Hf4NbC5 in I4/mmm
functional: PBEsol
E_f: -0.96 eV/atom

GeSiP2 in No. 8, 2D form, 1-layer-thick film
functional: r2SCAN+D3(BJ)-ATM
E_f: -0.03 eV/atom

Cs2AgAuO2 in No. 69
functional: PBEsol
E_f: -0.83 eV/atom

CuSnO2 in No. 99, 2D form, 1-layer-thick film
functional: PBEsol
remark: doubtful: it includes the strain energy of another functional's geometry
E_f: -0.76 eV/atom

InSbSeTe2 in R3m, sheet, 1 layer
functional: MACE-MPA-0+D3(BJ) (machine-learned potential)
E_f: -0.19 eV/atom

niobium disulphide (NbS2) in No. 164
functional: PBE+D2
remark: doubtful: it includes the strain energy of another functional's geometry
E_f: -1.06 eV/atom
experiment: NbS2 (phase not stated): formation enthalpy = -356 kJ/mol (298.15 K)

HfZrO4 in Pmmn
functional: PBE
remark: doubtful: it includes the strain energy of another functional's geometry
E_f: -3.40 eV/atom

Sn2GeN4 in No. 11
functional: RPBE
remark: doubtful: it includes the strain energy of another functional's geometry
E_f: 0.42 eV/atom

Sc2InN3 in No. 71
functional: PBE
E_f: -1.14 eV/atom

marcasite iron ditelluride in No. 58
functional: PBE
remark: doubtful: it includes the strain energy of another functional's geometry
E_f: -0.18 eV/atom
experiment: formation enthalpy = -17.2 kcal/mol (298 K)

ZrPtSi in No. 62
functional: rev-vdW-DF2
remark: doubtful: it includes the strain energy of another functional's geometry
E_f: -1.16 eV/atom

MoSeTe in No. 186
functional: r2SCAN
remark: doubtful: it includes the strain energy of another functional's geometry
E_f: -0.47 eV/atom

thortveitite-type In2Ge2O7 in C2/m
functional: LDA
remark: doubtful: it includes the strain energy of another functional's geometry
E_f: -1.82 eV/atom

ScBiO2Se in No. 63
functional: LDA
remark: doubtful: it includes the strain energy of another functional's geometry
E_f: -2.11 eV/atom

chalcopyrite copper gallium disulfide in No. 122
functional: PET-OMat-S (machine-learned potential)
E_f: -0.58 eV/atom

TiTaRu2 in No. 123
functional: r2SCAN
remark: doubtful: it includes the strain energy of another functional's geometry
E_f: -0.60 eV/atom

NaHFCl in R3m
functional: PET-MAD-S 1.6+D3(BJ) (machine-learned potential)
E_f: -1.87 eV/atom

Al6P3Sb2As in Pm
functional: TPSS
remark: doubtful: it includes the strain energy of another functional's geometry
E_f: -0.39 eV/atom

GaB2P3 in No. 36
functional: PBE+D3
remark: doubtful: it includes the strain energy of another functional's geometry
E_f: -0.31 eV/atom

NaLiTaNbO6 in No. 146
functional: PW91
E_f: -2.77 eV/atom

Bi3SbAs2Se3Te6, 2D form
functional: PET-OMAD-S (machine-learned potential)
E_f: -0.13 eV/atom

GaAlP2 in P3m1
functional: PBEsol
E_f: -0.48 eV/atom

In2Sb6Se6TeS5, sheet
functional: rev-vdW-DF2
remark: doubtful: it includes the strain energy of another functional's geometry
E_f: -0.25 eV/atom

CuAl5O8 in No. 53
functional: MACE-MPA-0 (machine-learned potential)
E_f: -2.74 eV/atom